Simulation summary

[r2SCAN+rVV10] α-cristobalite SiO2(101) with 4.9 single silanols per nm², reaction O-Y(MeCp)2* + H2O → O-Y(MeCp)(OH)* + MeCpH (co-reactant's ligand exchange; following O-H* + Y(MeCp)3 → O-Y(MeCp)2* + MeCpH; the grafted Y is bonded to one O and one OH of the surface), 1.63 nm² cell (remark: this method missed its lab check on barriers; the path ends above the lowest product, and the step's own rise may be far lower): overall barrier for reaction and desorption, taken as the largest uphill energy difference from any earlier to any later state = 1.83 eV
[RPBE//r2SCAN+rVV10] α-AlF3(01-12) at its sixfold site, ligand transfer F* + Ga(CH3)3 → CH3* + GaF(CH3)2, which hands CH3 to a top Al atom (originally bonded to 6 F), 1.92 nm² cell (remark: r2SCAN+rVV10 missed its lab check on barriers; a higher saddle may lie on the way; a more strongly bound state lies off this path; the barrier may be largely the molecule's release from another site; the saddle may be that of another motion): effective barrier including desorption, defined as the largest rise from any state to a later state = 1.29 eV
[HSE06-D3(BJ)//r2SCAN+rVV10] OH/H2O-terminated GaN(0001) (3:1 ratio, one ligand on every top Ga), etch step *Ga + *OH + HBr(g) → *Ga-Br + H2O(g) (HBr turning OH into H2O), 1.05 nm² cell (remark: not checked against measurements; a better way to the gas may need less; a higher saddle may lie on the way; other bonds change too; the polar slab has an unscreened field; the saddle covers only a later part of the step; the saddle may be that of another motion; the surface is metastable, as it has a lower form): effective barrier including desorption, defined as the largest rise from any state to a later state = 0.31 eV
[HSE06-D3(BJ)//r2SCAN+rVV10] amorphous HfO2 with 6.7 OH per nm², reaction O-H* + MoO2Cl2 → O-MoO2Cl* + HCl (first ligand exchange), 1.19 nm² cell (remark: r2SCAN+rVV10 missed its lab check on barriers; one patch of a glass that a learned potential made; other bonds change too; the path ends above the lowest product, and the step's own rise may be far lower; the saddle may be that of another motion): energetic span of the reaction path, desorption included (largest rise from any state to a later one) = 1.14 eV
[RPBE on rescaled rev-vdW-DF2 geometries] oxygen diffusion from below toward the Ru(0001) surface, the most weakly bound atom of an adsorbed layer of 15.7 O atoms/nm² (9 per cell), with the others left on the surface, from its most stable site up to 2.15 Å deep to that on the surface (remark: not checked against measurements): Ea (overall, without ZPE) = 2.37 eV
[rev-vdW-DF2] inward diffusion of N at the Sc-terminated ScSi(010) surface, axes c < a < b, the most weakly bound atom of an adsorbed layer of 5.2 N atoms/nm² (3 per cell), with the others left on the surface, from its most stable site on the surface to that up to 2.15 Å deep (remark: not checked against measurements; a lower route may have been missed): Ea (overall, without ZPE) = 0.51 eV, change in the energy barrier on including zero-point energy = 0 eV, attempt frequency at 300 °C = 5e+12 s⁻¹
[HSE06-D3(BJ)//r2SCAN+rVV10 with a ωB97M-V cluster correction] Ge(111) capped by a monolayer of H, one on each topmost Ge, etch step (*Ge)Si(OH)3 + H(g) → *Ge• + SiH(OH)3(g) (H• breaking the last Si-Ge back bond, from the Si side), 1.25 nm² cell (remark: r2SCAN+rVV10 missed its lab check on barriers; no saddle was found; semilocal DFT tends to lower or remove radicals' barriers): effective barrier including desorption, defined as the largest rise from any state to a later state = 0.31 eV
[BEEF-vdW on rescaled rev-vdW-DF2 geometries] O penetration into γ-TiAl through its Al-terminated (110) surface, indices of the four-atom cell, the most weakly bound atom of an adsorbed layer of 10.2 O atoms/nm² (7 per cell), with the others left on the surface, from its most stable site on the surface to that up to 2.15 Å deep (remark: not checked against measurements; the saddle leads to a state with another adatom moved): Ea (overall, without ZPE) = 0.83 eV
[RPBE//r2SCAN+rVV10] hydroxylated monoclinic-phase ZrO2(-111) slab with 2.3 on-top OH, 2.3 bridging OH and 2.3 H2O per nm², reaction O-H* + ZrCp(NMe2)3 → O-Zr(C5H5)(NMe2)2* + HNMe2 (first ligand exchange), 1.33 nm² cell (remark: r2SCAN+rVV10 missed its lab check on barriers; a lower path may exist; includes a rearrangement after desorption): energetic span of the reaction path, desorption included (largest rise from any state to a later one) = 1.01 eV
[RPBE//r2SCAN+rVV10] OH-covered a-InGaZnO4 with 6.9 OH nm⁻², reaction O-H* + O-SiH2(NEt2)* → (O)2SiH2* + HNEt2 (later ligand exchange; following O-H* + SiH2(NEt2)2 → O-SiH2(NEt2)* + HNEt2; the grafted Si is bonded to one O of the surface), 1.16 nm² cell (remark: r2SCAN+rVV10 missed its lab check on barriers; may be largely strain; one patch of a glass that a learned potential made; the path ends above the lowest product, and the step's own rise may be far lower): energetic span of the reaction path, desorption included (largest rise from any state to a later one) = 1.09 eV
[r2SCAN+rVV10] RuAl(110) with 4.0 F per nm² on its terrace, etch step *RuF + *F → RuF2(g) (the Ru is an adatom, and takes F from the terrace), 1.00 nm² cell (remark: not checked against measurements; r2SCAN+rVV10's magnetism here may be an artefact; the open-shell product is less sure): effective barrier including desorption, defined as the largest rise from any state to a later state = 4.51 eV
[rev-vdW-DF2//r2SCAN+rVV10] Ti(0001) with 3.4 F/nm² on the terrace, etch step *TiF + *F → TiF2(g) (the Ti is an adatom, and takes F from the terrace), 1.19 nm² cell (remark: not checked against measurements; its electronic state is in doubt; r2SCAN+rVV10's magnetism here may be an artefact; the open-shell product is less sure): effective barrier including desorption, defined as the largest rise from any state to a later state = 4.40 eV
[RPBE on rescaled rev-vdW-DF2 geometries] outward diffusion of H at the Mo(111) surface, 1.9 H atoms/nm², from its most stable site 2.15 to 4.3 Å deep to that up to 2.15 Å deep (remark: the same calculation in rev-vdW-DF2 missed its lab check): Ea (overall, without ZPE) = 0.25 eV
[rev-vdW-DF2//r2SCAN+rVV10] fluorinated wurtzite ZnO(0001), with 5.6 bridging F per nm², etch step *ZnF2 + *O + HF(g) + H2O(g) → *ZnF2-F + *O-H + H2O(g), where F is shared with Zn and Zn (HF splitting its H-F bond over ZnF2 and O, with H2O as the proton's relay), 1.08 nm² cell (remark: not checked against measurements; a higher saddle may lie on the way; other bonds change too; the barrier may be largely the molecule's release from another site; the polar slab has an unscreened field): effective barrier including desorption, defined as the largest rise from any state to a later state = 1.33 eV